Within DFT-r2SCAN, an In atom (with a share of the trapped electrons; neighbours O at 2.10, 2.31 and 2.43 Å; nearest metal Zn at 2.64 Å; 2.85 Å from the defect) at interstitial H (charge -1; as a hydroxyl; nearest metals Ga at 2.3 Å, Ga at 2.5 Å, Zn at 2.8 Å, In at 2.9 Å and In at 3.0 Å) in a-InGaZnO4 (remark: such values missed their lab check, which had only other elements; a learned potential made the glass; it may ionize in a larger cell; metals trap two of the electrons, and in HSE06 such forms are almost never as stable as charge +1; includes a lasting rearrangement of the glass) is found to have a quadrupole coupling C_Q of ¹¹⁵In of -429 MHz and a field-gradient asymmetry η of 0.53.